DFT results

compound; space group; case; functional; remark; result
hydroxylated monoclinic HfO2 (-111) facet with 2.3 terminal OH and 2.3 μ-OH groups per nm²; -; "O atom (in Cl3HMoO; bonded to H and Mo, and to Hf of the surface) of the adsorbed product of the step O-MoCl4* + H2O → O-MoCl3(OH)* + HCl (earlier: MoCl5 binds at O-H and loses Cl as HCl), adsorption density 0.76 nm⁻²"; r2SCAN ΔSCF on r2SCAN+rVV10 geometries; "its lab check passed, but had no case like this; the product may have lower forms"; "O 1s BE (vs. E_vac of the adsorbate-free surface, one-point calibration to experiment) 536.85 eV; O 1s chemical shift referenced to the substrate's own O 1s line 1.65 eV; O 1s core-level shift excluding final-state screening, relative to the same line of the substrate 0.72 eV; final-state component of the O 1s CLS (referenced to the substrate line) 0.93 eV"
amorphous In-Ga-Zn oxide (In:Ga:Zn = 3:1:2); -; "O atom (bonded to 1 In, 1 Ga and 2 Zn; 2.91 Å from the defect) at an O vacancy (charge +2; the missing O was bonded to 2 In, 1 Ga and 1 Zn; nearest metals In at 2.0 Å, Ga at 2.1 Å, In at 2.6 Å, Zn at 2.8 Å and Zn at 3.2 Å)"; DFT (r2SCAN); "not checked against measurements; a learned potential made the glass; includes a lasting rearrangement of the glass; without the cell's charged background, about 0.2 eV higher per unit of positive charge; with the core hole its sign may differ"; "initial-state oxygen 1s core-electron binding energy minus its mean value in the film without defects 0.55 eV; initial-state chemical shift of the O 1s XPS binding energy from the same atom's defect-free value 0.33 eV"
Si dangling bond (two O neighbors and one Si neighbor) near the interface between SiO2 and Si0.75Ge0.25(110) pseudomorphically strained to Si; -; 1.4 Å into the amorphous SiO2 from interface 1, total charge 0, reaction: Si• + NH3 → Si-NH2 + H; LC-ωPBE + transition-state theory with a kT/h prefactor; "one path at one site in one model; the bonds that change differ from those named; the released atom ends up bonded, not free; only one step of a longer route, starting from an intermediate; not checked against measurements"; "common logarithm of the zero-point-corrected back-reaction rate in s⁻¹ at 125 °C 6.3; common logarithm of the zero-point-corrected back-reaction rate in s⁻¹ at 400 °C 9.2"
beta-silicon nitride; -; O in an interstitial position next to O in an interstitial position, total magnetic moment 0 μB for q = 0 and 1 μB for q = -1, metastable configuration at q = -1; DFT (r2SCAN); -; "mass-weighted structural difference ΔQ = (Σ m_i ΔR_i²)^½ between charge states 0 and -1 2.79 amu^½ Å; maximum ionic displacement between the 0 and -1 charge states 0.44 Å"
monoclinic ZrO2; P21/c; Nb on Zr's site, charge -1, spin 1, about C1 symmetry, nucleus: Nb with 7 O at 2.11 to 2.28 Å, part of the defect and with the most spin; hybrid DFT (HSE06); -; "site spin magnetisation (Voronoi-cell integration) 1.469 electrons; s-orbital spin population in the atom's PAW sphere 0.009 electrons; integrated p spin density inside the atomic PAW sphere 0.013 electrons; N_d↑ − N_d↓ in the atom's PAW sphere 1.402 electrons"
cubic yttrium oxide; Ia-3; Si substitutional on Y next to a vacant O site, charge -3, on the Y site with 6 O at 2.25 to 2.33 Å, atom: Si with 1 O at 1.77 Å and 4 Y at 2.82 to 2.99 Å, part of the defect; PBEsol ΔSCF on r2SCAN geometries; "such values missed their lab check; the frozen core may make Si's shifts 10 to 20% too large"; Si 2p binding energy minus that of silicon substituting for yttrium in charge state +1 -4.62 eV
reaction Rh(C2H4)2(Cp)* → Rh(C2H4)2* + (Cp)* on Rh(211) precovered with 7.9 NH per nm²; -; slab area 1.78 × 10⁻¹⁴ cm² per cell; RPBE//rev-vdW-DF2; any barrier to entering the layer is left out; E_TS relative to the gas-phase reactant 3.24 eV
polar orthorhombic (Pca21) ZrO2 with uncompensated vacancies on 3.12% of the O sites; -; (001) film at 0% biaxial strain, Zr32O62 cell, uniform polarization reversal with oxygen crossing the cation planes, through Pbcm; DFT (PBEsol); not checked against measurements; "barrier height for polarization switching 114.3 meV per formula unit; total energy change on polarization reversal with the dopant configuration frozen 2.4 meV per formula unit; c-axis spontaneous polarization, half the polarization change on switching 64.0 μC/cm²"